Simulation summary

Compound; System; Method; Remark; Al segregation energy with respect to the middle of the slab (negative values favor segregation) [eV per Al]
substrate-free HfO2 film 6 cation layers thick, cut parallel to the (-111) plane of the monoclinic P21/c crystal; bare, doped with 1 Al for Hf and 1 interstitial H per 44 Å² cell, dopants in the second cation layer; r2SCAN on r2SCAN+rVV10 geometries; the same calculation in r2SCAN+rVV10 missed its lab check; -0.254
a free-standing (101) film of 6 cation layers cut from tetragonal (P42/nmc) ZrO2; indexed on a 3.6 × 3.6 × 5.2 Å cell, bare, doped with 1 Al for Zr and 1 interstitial H per 45 Å² cell, dopants in the outermost cation layer; LDA on r2SCAN+rVV10 geometries; "the same calculation in r2SCAN+rVV10 missed its lab check; the doped film is only metastable with the dopants in the middle"; -1.435